| Formula | Case | Functional | ECN of Sn | Mean bond length around Sn [angstrom] | ECN of Hf | Mean bond length around Hf [angstrom] | ECN of Zr | Mean bond length around Zr [angstrom] |
|---|---|---|---|---|---|---|---|---|
| Sn-doped monoclinic Hf₀.₅Zr₀.₅O₂ (P21/c) with 6.25% of cation sites substituted | stress-free, one quasi-random Hf15Zr15Sn2O64 cell | r²SCAN+rVV10 | 6.5 | 2.113 | 6.7 | 2.128 | 6.7 | 2.140 |